Q: What does r²SCAN+rVV10 give for the band of the bend of NH bonded to two Si (2 modes per cell) at the reacting site before the step Ru(dmbd)(CO)3 → Ru(dmbd)(CO)2* + CO (dmbd = 2,3-dimethylbutadiene) on β-Si3N4(0001) with 6.0 NH2 and 6.0 NH per nm² (1.5 nm² cell) (remark: not checked against measurements)?
A: The infrared band strength per cell for out-of-plane polarisation is 25 km/mol.

Q: What does r²SCAN+rVV10//rev-vdW-DF2 give for HCHO adsorbed on Mo(110) with a precoverage of 1.8 CH2CHCHCH2 nm⁻² (surface cell area 1.12 nm²) (remark: the same calculation in rev-vdW-DF2 missed its lab check on clean surfaces; the layer has a lower arrangement that the search missed)?
A: The ΔE_ads (negative for stable adsorption) is -2.72 eV and the change in adsorption energy relative to the clean surface (positive = weaker binding) is -0.04 eV.